InGa2BAs4 (Cm)
functional: HSEsol+SOC
hole mass (harmonic mean over directions): 0.126 m_e

AgInS2 (P-4m2)
functional: r²SCAN
remark: without LO-TO splitting
top optical phonon: 292 cm-1

trigonal Cd$_2$HgZnTe$_4$ (P3m1, trigonal)
functional: Stillinger-Weber (force field)
elastic constant C44: 15.73 GPa
Poisson's ratio (Hill average): 0.321
longitudinal speed of sound in a polycrystal: 3.312 km/s
transverse speed of sound in a polycrystal: 1.702 km/s
elastic Debye temperature: 178.1 K

tetragonal HfCu$_2$ (I4/mmm, tetragonal)
functional: PBEsol
energy of formation: -0.13 eV/atom